{"formula": "Mg3CdTe4", "sg": "P-43m", "case": "Ge on Te's site, an ordered alloy", "xc": "DD-RSH-CAM", "remark": "a further charge may be stable", "highest stable charge [e]": 4, "lowest stable charge [e]": -2}
{"formula": "amorphous SiO2 with 4.1 OH per nm²", "case": "reaction O-H* + Ta(NMe2)5 → O-Ta(NMe2)4* + HNMe2 (first ligand exchange), 1.45 nm² cell", "xc": "rev-vdW-DF2//r²SCAN+rVV10", "remark": "not checked against measurements; one patch of a glass that a learned potential made", "adsorption energy before reaction (negative if bound) [eV]": -1.17, "reaction energy (from the separated reactants to the separated products) [eV]": -1.39, "reaction energy (from the separated reactants to the separated products, at the best site found) [eV]": -1.88, "reaction energy (from the separated reactants to the adsorbed products, before desorption) [eV]": -1.74, "desorption energy of the gaseous product [eV]": 0.35}
{"formula": "RuAl", "sg": "Pm3̄m, no. 221", "case": "Br trapped at a vacancy of Al, Br next to 8 Ru and 6 Al", "xc": "RPBE on rescaled r²SCAN geometries", "remark": "not checked against measurements; the small cell strains the interstitial, raising its energy; the lone vacancy reconstructs, with one Ru atom moved from its own site to a site of Al", "binding energy of interstitial Br to the vacancy (positive if they attract, without zero-point energy) [eV]": 6.04, "binding energy of interstitial Br to the vacancy (positive if they attract, with zero-point energy from r2SCAN) [eV]": 6.06}
{"formula": "polar orthorhombic (Pca21) ZrO₂ with Zn on 3.12% of the cation sites and W on 3.12% of the cation sites", "case": "stress-free, one quasi-random Zr30ZnWO64 cell", "xc": "HSE06 on r²SCAN+rVV10 geometries", "remark": "not checked against measurements", "computed band gap (counting any defect levels) [eV]": 3.91}
{"formula": "the aqueous equilibrium [Fe(H2O)6]³⁺ + C6H15NO3 ⇌ [Fe(C6H15NO3)(H2O)5]³⁺ + H2O", "case": "ligand, in any protonation state: triethanolamine", "xc": "r²SCAN-D4/SMD//B3LYP-D4 with no outer waters", "remark": "the same calculation in ωB97M-V/SMD missed its lab check; the method's mean absolute error on like measurements is 10.1 log units", "log10 of the binding constant at 25 °C": 22.6}
{"formula": "Si₃N₄(0001) (β phase, NH₂: 6.0 nm⁻², NH: 6.0 nm⁻²)", "case": "Ni atom (in C3NiO3; bonded to 3 C, and to N of the surface) of the adsorbed product of the step Ni(CO)4 → Ni(CO)3* + CO, coverage 0.67 per nm²", "xc": "r²SCAN ΔSCF on r²SCAN+rVV10 geometries", "remark": "its lab check passed, but had no case like this; its calibration, in a metal, may not carry over; the product may have lower forms; less sure for a transition metal in a compound", "core-level Ni 2p3/2 binding energy (from the vacuum level of the adsorbate-free surface, calibrated to one measured line) [eV]": 858.73}
{"formula": "CHOH/Ir(111) with 3.1 acac nm⁻² preadsorbed", "case": "1.61 nm² cell, acac: acetylacetonate", "xc": "rev-vdW-DF2", "remark": "this method missed its lab check on clean surfaces; the layer rearranges into a lower form than its reference; the layer has a lower arrangement that the search missed; the search may have missed a lower arrangement of the layer; the clean surface's cell may differ in width", "change in adsorption energy from the clean surface (positive if weaker) [eV]": 0.97}
{"formula": "one B atom on a free-standing trigonal-prismatic (1H) MoS₂ monolayer with one upper-plane S atom exchanged for O", "case": "at the transition state for passing through", "xc": "r²SCAN+rVV10", "remark": "bonds of the sheet break open", "harmonic wavenumber of the guest with the sheet held still (highest mode) [cm-1]": 1045, "harmonic wavenumber of the guest with the sheet held still (2nd highest mode) [cm-1]": 591, "harmonic wavenumber of the guest with the sheet held still (3rd highest mode) [cm-1]": 351}
{"formula": "hexagonal La2O3", "sg": "P-3m1", "case": "Hf on La's site next to N on O's site, charge +1, spin 1/2, on the O site with 6 La at a mean 2.73 Å, about C1 symmetry, nucleus: La with 6 O at 2.36 to 2.71 Å and 1 N at 2.75 Å, 2.75 Å from the atom with the most spin", "xc": "DD-PBE0 on HSE06 geometries", "remark": "this charge is never the stable one", "net spin on the atom (in its Voronoi cell) [electrons]": -0.002}
{"formula": "amorphous indium zinc oxide with an atomic In:Zn ratio of 1:1", "case": "O atom (bonded to 2 In and 2 Zn; 3.23 Å from the defect) at an O vacancy (charge +2; the missing O was bonded to 2 In and 2 Zn; nearest metals In at 2.2 Å, Zn at 2.3 Å, Zn at 2.5 Å, In at 2.7 Å and Zn at 2.9 Å)", "xc": "r2SCAN", "remark": "such values missed their lab check; a learned potential made the glass; includes a lasting rearrangement of the glass", "quadrupole coupling C_Q of ¹⁷O [MHz]": -1.87, "field-gradient asymmetry η": 0.28}
{"formula": "wurtzite ZnO(101̄0) face after fluorination to 11.9 F atoms per nm²", "case": "O atom (in C5H7O2; bonded to C, and to Zn of the surface; accepting an H bond from O) of reacted acetylacetone (enol) (split into C5H7O2 (on Zn) and H (on O)), coverage 0.75 per nm²", "xc": "r²SCAN ΔSCF on r²SCAN+rVV10 geometries", "remark": "its lab check passed, but had no case like this; the surface is metastable, as it has a lower form; other products may be lower", "core-level O 1s binding energy (from the vacuum level of the adsorbate-free surface, calibrated to one measured line) [eV]": 537.99, "core-level O 1s binding-energy shift (relative to the substrate's own line) [eV]": 0.81, "initial-state part of the O 1s shift (relative to the substrate's own line) [eV]": -0.19, "final-state (screening) part of the O 1s shift (relative to the substrate's own line) [eV]": 1.00}
{"formula": "wurtzite GaN", "sg": "P63mc", "case": "Ca on Ga's site next to a vacancy of Ga, net spin 1 μB at charge +1 and 0 μB at charge 0", "xc": "r2SCAN", "remark": "the same atoms are lower as another defect; such values missed their lab check", "emission width at 0 K (electron capture at charge +1) [eV]": 0.38}